{"formula": "In2Al5Sb7", "sg": "I-4m2", "case": "Sn substituting for Al (site 3 of 3), 1 in 10", "xc": "DFT-PBEsol", "substitution energy [eV]": 0.93}
{"formula": "AgAuCuSn", "case": "(010) film, about 9 Å thick (on the ordered crystal's own axes)", "xc": "MGGAC", "near-Fermi-level density of states (DOS, window half-width ≈ 0.2 eV) [states/eV per atom]": 0.284}
{"formula": "In2CdO4", "sg": "I41/amd", "case": "sodium replacing cadmium, 1 of 4 replaced", "xc": "vdW-DF-cx", "net spin magnetic moment per cell [μB]": 1, "largest on-site spin moment [μB]": 0.137}
{"formula": "Co2BaGe2(100)", "sg": "I4/mmm", "case": "9.9 Å thick film", "xc": "DFT-PBEsol", "near-Fermi-level density of states (DOS, window half-width ≈ 0.2 eV) [states/eV per atom]": 0.791}
{"formula": "Pt4Y3Ge4", "sg": "C2/m", "case": "neutral native yttrium interstitial, 33-site supercell", "xc": "DFT-r2SCAN", "maximum host-atom displacement [Å]": 1.408}
{"formula": "Ru3Ta2La(110)", "sg": "P4/mmm", "case": "8.9 Å thick film", "xc": "DFT-r2SCAN", "WF [eV]": 3.69}
{"formula": "CuGdO2(11-20)", "sg": "R-3m", "case": "3.6 Å thick film", "xc": "DFT-PBEsol", "conduction band minimum below the vacuum level [eV]": 2.59}
{"formula": "lithium niobite (NbLiO2)", "case": "scandium replacing niobium, 1 of 8 replaced", "xc": "DFT (LDA)", "remark": "doubtful: it includes the strain energy of another functional's geometry", "substitution energy [eV]": -0.53}
{"formula": "AlIn2N3", "sg": "P-3m1", "xc": "r²SCAN+D4", "volume [Å^3/atom]": 11.1}
{"formula": "TiWPt2Si4", "sg": "P4/mmm", "case": "Ta substituting for Ti, 1 in 4", "xc": "DFT-HSE06", "substitution energy [eV]": 0.66}
{"formula": "ZnCs2Po2", "sg": "C2/c", "xc": "DFT-r2SCAN", "theoretical largest energy gap near the Fermi level [eV]": 1.814, "theoretical gap between the highest occupied and lowest unoccupied levels [eV]": 1.814}
{"formula": "Sc3AuAl2", "case": "(110) film, about 10 Å thick", "xc": "HISS+SOC", "remark": "doubtful: this k-mesh is coarse for a metal", "WF [eV]": 3.72}